Calculated properties

We ran r2SCAN with HSE06 band edges on MoRh3 on ZnO(0001) (remark: this method failed its lab check) and found that its ΦBn is 0.86 eV and its ΦBp is 1.64 eV.
When the LiSbO2 bilayer is calculated with r2SCAN+rVV10 (remark: this method failed a lab check: normal stiffness), the normal stiffness Kn is 48.0 GPa/nm.
When a L12 Ni3Si(111) contact on tetragonal LaOF(101) is calculated with r2SCAN+rVV10 with HSE06 band edges (remark: this method failed a lab check: a barrier's change between two metals on one substrate), the ΦBn is 3.34 eV and the ΦBp is 3.05 eV.
When Sr(111)/VC(110) is calculated with r2SCAN+rVV10, the interfacial separation is 2.11 Å.
We ran DFT-r2SCAN on a BiNi/a-ZrO2 stack (remark: a learned potential made the glass; this method failed a lab check: effective work function on HfO₂) and found that its gate electrode EWF is 4.231 eV.
When I-42d CdSnAs2(110) on R3m Sb2TeSe2(0001) is calculated with r2SCAN+rVV10, the separation work is 0.25 J/m2 and the shortest interfacial contact distance is 3.43 Å.
We ran DFT-r2SCAN on LuSi on SiGe(100) and found that its interfacial energy σ is 0.87 J/m2.
We ran r2SCAN+rVV10 with HSE06 band edges on 1L-MoSi2N4/TiN(110) (remark: this method failed a lab check: a barrier's change between two contacts, against spectra) and found that its ΦBn is -0.048 eV and its ΦBp is 2.425 eV.
When In2Se3-tet on ZrSeS is calculated with HSE06 with r2SCAN's spin-orbit shift, the calculated energy gap of ZrSeS is 1.376 eV and the calculated energy gap of In2Se3-tet is 1.504 eV.
When Mo(110) on HfO2(001) (tetragonal zirconia structure) is calculated with r2SCAN+rVV10 (remark: this method failed a lab check: a work of adhesion's change between two substrates), the ideal work of separation (W_sep) is 2.12 J/m2, the work of adhesion Wad (at most 2γ_metal) is 2.12 J/m2 and the contact angle is 112 °.
We ran r2SCAN+rVV10 on the hexagonal PdTe(10-10)/orthorhombic BaTiO3(010) interface and found that its shortest interfacial contact distance is 3.07 Å and its interface dipole is -0.41 eV.
We ran r2SCAN+rVV10 on the tetragonal TaO2(100)/cubic HfO2(110) interface (remark: this method failed a lab check: work of separation) and found that its separation work is 1.98 J/m2.
When CuAl on InGaP2(110) is calculated with r2SCAN with HSE06 band edges (remark: this method failed its lab check), the ΦBn is 0.82 eV and the ΦBp is 0.91 eV.
We ran r2SCAN+rVV10 on the zircon-type HfSiO4(101)/tetragonal AlInP2(112) [zincblende (110)] interface and found that its separation work is 0.81 J/m2, its shortest interfacial contact distance is 1.85 Å and its interface dipole is -1.12 eV.
When cubic Ge(110) deposited on tetragonal CuAlSe2(110) is calculated with DFT-HSE06 (remark: not checked against measurements), the valence band discontinuity ΔEv (positive if higher in Ge) is 1.25 eV and the conduction band discontinuity ΔEc (positive if higher in Ge) is -0.34 eV.
When Al(111)/Mg-terminated KMgF3(001) is calculated with r2SCAN+rVV10 (remark: this method failed a lab check: a work of adhesion's change between two substrates), the ideal work of separation (W_sep) is 0.36 J/m2, the work of adhesion Wad (at most 2γ_metal) is 0.36 J/m2 and the contact angle is 130 °.
We ran DFT-r2SCAN on NiGa on AlGaAs2(110) and found that its interfacial energy σ is 1.02 J/m2.
We ran r2SCAN+rVV10 with HSE06 band edges on cubic SrTiO3(100) deposited on PbFCl-type NdOCl(001) (remark: 4f levels left out) and found that its valence band discontinuity ΔEv (positive if higher in SrTiO3) is 1.80 eV and its conduction band discontinuity ΔEc (positive if higher in SrTiO3) is -0.81 eV.
When Y0.5Bi0.5Al0.25Sc0.75O3/BiGaO3 on Sr0.5Pb0.5GeO3(001) is calculated with a dielectric-dependent hybrid + spin-orbit coupling, the valence band discontinuity ΔEv (positive if higher in Y0.5Bi0.5Al0.25Sc0.75O3) is 0.190 eV, the calculated energy gap of Y0.5Bi0.5Al0.25Sc0.75O3 is 4.021 eV and the calculated energy gap of BiGaO3 is 3.487 eV.
We ran r2SCAN+rVV10 with HSE06 band edges on Fm-3m PtSn2(111) on C2/c Y2SiO5(11-1) (remark: this method failed a lab check: a barrier's change between two metals on one substrate) and found that its ΦBn is 2.41 eV and its ΦBp is 4.15 eV.
When Ni(111)/LiNbO3(11−20) is calculated with r2SCAN+rVV10, the interfacial separation is 1.38 Å.
When the orthorhombic Ag2BaSnSe4(001)/rhombohedral Ga2O3(01-12) interface is calculated with r2SCAN+rVV10, the separation work is 0.84 J/m2, the shortest interfacial contact distance is 2.19 Å and the interface dipole is 0.42 eV.
We ran r2SCAN+rVV10 with dielectric-dependent hybrid r2SCAN band edges on F-43m CuBr(110) on P-4m2 AlGaAs2(100) [zincblende (110)], fit 3 (remark: this method missed its lab check) and found that its valence band discontinuity ΔEv (positive if higher in CuBr) is -0.80 eV and its conduction band discontinuity ΔEc (positive if higher in CuBr) is 0.02 eV.
We ran r2SCAN+rVV10 with HSE06 band edges on a rutile RuO2(100) contact on cubic Bi2Sn2O7(110) (remark: this method failed a lab check: a barrier's change between two metals on one substrate) and found that its ΦBp is 2.14 eV.
When the tetragonal LaOF(001)/cubic TaC(100) interface is calculated with r2SCAN+rVV10 (remark: an idealized interface; this method failed its lab check), the inverse interface capacitance with both electronic and lattice screening is 0.7 m²/F and the relaxed-ion equivalent oxide thickness change ΔEOT is 0.3 Å.
When an α-Al(111) contact on cubic YN(100) is calculated with r2SCAN+rVV10 with HSE06 band edges (remark: this method failed a lab check: a barrier's change between two metals on one substrate), the ΦBn is -0.25 eV and the ΦBp is 1.32 eV.
We ran dielectric-dependent PBE0 on GaSb with an a-Mg0.8Ti0.2O0.87N0.22 overlayer (remark: a learned potential made the glass; this method failed its lab check) and found that its calculated energy gap of the insulator is 4.821 eV.
When Ir(001)/LaScO3(001) is calculated with r2SCAN+rVV10 (remark: this method failed a lab check: a work of adhesion's change between two substrates), the ideal work of separation (W_sep) is 2.23 J/m2, the work of adhesion Wad (at most 2γ_metal) is 2.23 J/m2 and the contact angle is 112 °.
When a crystalline NbC/a-ZrO2 stack, with 7 O/nm² at the interface is calculated with DFT-r2SCAN (remark: a learned potential made the glass), the metal work function after separation from the dielectric is 5.526 eV.
We ran r2SCAN+rVV10 with HSE06 band edges on a fcc Cu(111) contact on palmierite-type Ba3V2O8(0001) (remark: this method failed a lab check: a barrier's change between two metals on one substrate) and found that its ΦBn is 3.41 eV and its ΦBp is 1.93 eV.
When ScPd on AlGaN2(000-1) is calculated with DFT-r2SCAN, the interfacial energy σ is 0.40 J/m2.
When a cubic PdCu3(110) contact on rhombohedral KDyS2(10-11) is calculated with r2SCAN+rVV10 with HSE06 band edges (remark: this method failed a lab check: a barrier's change between two metals on one substrate; 4f levels left out), the ΦBn is 1.10 eV and the ΦBp is 2.06 eV.